Simulation summary

Task: estimate the PBEsol on HSE06 geometries result for H_i-Zn_Ga in zinc-blende GaP (charge -1, spin 1/2, about Cs symmetry, nucleus: P with 4 Ga at 2.36 to 2.38 Å, 2.38 Å from the atom with the most spin, mean of 2 alike) (remark: this charge is never the stable one).
Answer: ∫(ρ↑ − ρ↓) dV over the atom's Voronoi cell 0.036 electrons

Task: estimate the HSE06 hybrid DFT result for V_N-Mn_Ga in wurtzite GaN [P6_3mc] (charge +1, spin 2, about Cs symmetry, nucleus: Mn with 3 N at 1.92 to 1.93 Å, part of the defect and with the most spin) (remark: transition-metal guests' couplings missed their lab check; the orbital term is left out, and may be large).
Answer: isotropic hyperfine constant a of ⁵⁵Mn -33.4 MHz and ⁵⁵Mn anisotropic hyperfine coupling b (A∥ = a + 2b) 18.6 MHz

Task: estimate the PBEsol ΔSCF on r2SCAN+rVV10 geometries result for a Cl atom (bonded to Ti; one of 4 alike) of intact adsorbed TiCl4 on AlN(10-10) fully covered with Al-NH2 and N-H groups (one NH2 per top Al, one H per top N) (surface coverage 1.08 nm⁻²) (remark: not checked against measurements).
Answer: Cl 2p3/2 BE shift (reference: Cl attached to Ti in TiCl4 vapor) -3.65 eV

Task: estimate the r2SCAN+rVV10 + transition-state theory with a kT/h prefactor result for a Si dangling bond (backed by three Si, a centre of the Pb family) near the interface of SiO2 layer on Si0.75Ge0.25(110) strained to match silicon in-plane (0.9 Å into the Si0.75Ge0.25 from interface 1, total charge 0, reaction: Si-H + H′2 → Si-H′ + HH′) (remark: one path at one site in one model; the same calculation in HSE06 missed its lab check).
Answer: log10 k_f (k_f in s⁻¹, ZPE-corrected) at 125 °C -20.0, log10 k_f (k_f in s⁻¹, ZPE-corrected) at 400 °C -6.3, log10 of the ZPE-corrected reverse rate constant in s⁻¹ at 125 °C -19.6 and log10 of the ZPE-corrected reverse rate constant in s⁻¹ at 400 °C -6.1

Q: What does HSE06 hybrid DFT give for a Si dangling bond (backed by three Si, a centre of the Pb family) with added H near the interface of SiO2-covered Si(110) capped with HfO2 (in the silicon layer, 0.6 Å away from interface 4 with SiO2, bottom (110) face) (remark: one site in one model; shallow levels aren't counted; a lower structure may be missing)?
A: The equilibrium charge state for any Fermi level position in the Si gap is 0.00 e.

Q: What does rev-vdW-DF2 give for SiClN(C(CH3)(NCH(CH3)2))(CH(CH3)2) adsorbed on Ni/Si-terminated NiSi(010) (axes b < a < c)?
A: The q_Bader(ads) is -1.21 e, the adsorption-induced work function shift Δφ for a surface area of 1.73 nm² per adsorbate is -0.54 eV and the upper end of the adsorbate's harmonic vibrational spectrum is 3059 cm^-1.

Q: What does GGA-PBEsol give for the band of the antisymmetric N-C stretch of CH3 bonded to N (mixed with the rock of CH3 bonded to N; the lower in wavenumber of 2 such; one mode per cell) at the reacting site after the step O-HfCl3* + Me2NNH2 → O-HfCl2(NHNMe2)* + HCl (earlier: HfCl4 binds at O-H and loses Cl as HCl) on (101) surface of α-cristobalite SiO2 with 4.9 Q³ silanols/nm² (cell covering 1.6 square nanometres) (remark: not checked against measurements; the product may have lower forms; rough, from few k-points)?
A: The I_IR per cell (in-plane, x + y) is 3.2 km/mol.

Task: estimate the binary-encounter-Bethe (BEB) theory on G0W0 levels//ωB97X-D3(BJ) result for gaseous SnH3Cl (name: chlorotrihydridotin) (remark: this method missed its lab check).
Answer: maximum of the total ionization cross section σ_ion(E) for electron collisions 8.81 Å²